HSE06 run on interstitial-type O defect near the boundary of non-crystalline HfO2 on non-crystalline In2O3, 2.9 Å into amorphous In2O3 from interface 2, bonded to 1 Hf + 2 In at charge +1 and to 4 In at charge -2 (remark: one site in one model; shallow levels aren't counted; a stable charge may be missing; the defect moves or rebonds away from this site; a charge may be bound only by the small cell) finished: stable charge with the Fermi level at the VBM of amorphous In2O3 = 1 e, stable charge with the Fermi level at the CBM of amorphous In2O3 = 0.00 e